According to r2SCAN+rVV10, the band of the bend of CH bonded to two C and Hf (mixed with the C-C stretch of CH bonded to two C and Hf; the 3rd highest in wavenumber of 6 such; 2 modes per cell) at the reacting site after the step O-H* + O-Hf(C5H5)(NMe2)2* → (O)2Hf(C5H5)(NMe2)* + HNMe2 (earlier: HfCp(NMe2)3 binds at O-H and loses NMe2 as HNMe2) on amorphous SiO2 with 4.1 OH per nm² (1.5 nm² cell) (remark: one small patch, and a learned potential made the glass; the product may have lower forms) has a proportion of the band due to the named motion of 76 %.